CH3CH2OH(ads) on Ir(111) with an initial acetylacetonate coverage of 3.1 per nm², 1.61 nm² cell, acac: acetylacetonate / r2SCAN+rVV10//rev-vdW-DF2 (remark: the same calculation in rev-vdW-DF2 missed its lab check on clean surfaces; the layer has a lower arrangement that the search missed; the search may have missed a lower arrangement of the layer) / ΔE_ads (negative for stable adsorption) -0.73 eV
PH3 adsorbed on chlorinated α-Al2O3(0001) bearing 5.1 terminal Cl and 5.1 bridging OH per nm², coverage 0.73 per nm², intact / rev-vdW-DF2//r2SCAN+rVV10 (remark: not checked against measurements) / binding energy to the surface (negative if bound) -0.37 eV
SiH2(NHtBu)2 adsorbed on bare GaN(10-10), coverage 0.55 per nm², intact / r2SCAN+rVV10 (remark: not checked against measurements; partly dissociated, with a bond stretched by over 18%) / binding energy to the surface (negative if bound) -3.82 eV
AlH3(N(CH3)3) adsorbed on Al-terminated D023-ZrAl3(110) / r2SCAN+rVV10//rev-vdW-DF2 (remark: the same calculation in rev-vdW-DF2 missed its lab check; some starts fell apart, so it may be short-lived) / ΔE_ads (negative for stable adsorption) -1.93 eV / energy of formation from Al(s), CH4(g), NH3(g) and H2(g) 1.00 eV
ZrCl4 on alpha-cristobalite SiO2(101) bearing 4.9 surface OCH3 groups per nm², coverage 0.61 per nm², intact / RPBE-D3//r2SCAN+rVV10 (remark: not checked against measurements; distant slab atoms move, so it may depend on the cell's size) / binding energy to the surface (negative if bound) -0.56 eV
Al(CH3)2Cl* on Al/Ir-terminated IrAl(110) with Ir* preadsorbed at 15.6 nm⁻², 1.02 nm² cell / rev-vdW-DF2 (remark: this method missed its lab check on clean surfaces; a bond is so stretched that an adsorbate may be little more than its pieces; an adsorbed state may be short-lived; it may split as it lands) / ΔE_ads (negative for stable adsorption) -2.47 eV / change in adsorption energy relative to the clean surface (positive = weaker binding) -0.54 eV
Rh(acac)(cod) adsorbed on Rh(111) precovered with 7.6 O per nm², 1.57 nm² cell, acac: acetylacetonate, cod: 1,5-cyclooctadiene / r2SCAN+rVV10//rev-vdW-DF2 (remark: the same calculation in rev-vdW-DF2 missed its lab check on clean surfaces; the layer rearranges into a higher form than its reference, and a lower one may exist; the layer has a lower arrangement that the search missed; the search may have missed a lower arrangement of the layer; the slab's lower magnetic state isn't used) / ΔE_ads (negative for stable adsorption) -2.30 eV / change in adsorption energy relative to the clean surface (positive = weaker binding) 1.08 eV
SiHMe3 adsorbed on amorphous HfO2 with 6.7 F per nm², coverage 0.84 per nm², intact / rev-vdW-DF2//r2SCAN+rVV10 (remark: not checked against measurements; one small patch, and a learned potential made the glass; the surface is metastable, as it has a lower form) / binding energy to the surface (negative if bound) -0.75 eV
Sn(NMe2)4 adsorbed on hydroxylated bixbyite In2O3(111), with 3.4 bridging OH per nm², coverage 0.56 per nm², intact / rev-vdW-DF2//r2SCAN+rVV10 (remark: not checked against measurements; a bond of the surface opens) / binding energy to the surface (negative if bound) -1.60 eV
MoOCl4 adsorbed on Mo(321) with an B precoverage of 16.2 nm⁻², 1.11 nm² cell / rev-vdW-DF2 (remark: this method missed its lab check on clean surfaces; it may split as it lands; the search may have missed a lower arrangement of the layer) / ΔE_ads (negative for stable adsorption) -3.86 eV / change in adsorption energy relative to the clean surface (positive = weaker binding) 3.01 eV
SiH3CH3 adsorbed on Si-terminated IrSi(011) (axes b < a < c) precovered with 8.9 CH3 per nm², 1.57 nm² cell / RPBE//rev-vdW-DF2 (remark: the same calculation in rev-vdW-DF2 missed its lab check on clean surfaces; the layer rearranges into a lower form than its reference) / ΔE_ads (negative for stable adsorption) 0.15 eV
N-precovered (5.5 nm⁻²), Al-terminated θ-CuAl2(001) with adsorbed C2H2, 1.46 nm² cell / RPBE//rev-vdW-DF2 (remark: the same calculation in rev-vdW-DF2 missed its lab check on clean surfaces; the surface itself rearranges; the layer rearranges into a higher form than its reference, and a lower one may exist; an adsorbed state may be short-lived) / ΔE_ads (negative for stable adsorption) -1.39 eV / change in adsorption energy relative to the clean surface (positive = weaker binding) 0.35 eV